First-principles data

gaseous Hf(OEt)2⁺, doublet, cation of: diethoxohafnium / ωB97X-D3(BJ) / E_ZPE 3.861 eV